{"formula": "ZnGa4Al4", "sg": "I4/mmm", "xc": "r²SCAN", "Im ε_inter at ħω = 3 eV": 5.4, "Im ε_inter at ħω = 5 eV": 0.99}
{"formula": "Fr3CuCl5", "sg": "I4/mcm", "xc": "r²SCAN+rVV10", "spin splitting between the valence band edges [eV]": 0.18, "energy of the other spin channel's band edge above the conduction band minimum [eV]": 4.07}
{"formula": "C21H10BrClMnNO4", "sg": "P-1", "xc": "r²SCAN+rVV10", "mean Cl Bader volume [Å^3]": 30.3}
{"formula": "PdTe2", "sg": "P-3m1", "xc": "r²SCAN+rVV10", "volume-normalised absorption cross-section of a small spherical particle in water over 400–700 nm [μm²/μm³]": 14, "volume-normalised absorption cross-section of a small spherical particle in water over 700–1350 nm [μm²/μm³]": 2.9}